Calculated properties

- tetragonal BeCdHgTe4Zn (I-4): r2SCAN volume 29.8 Å³/atom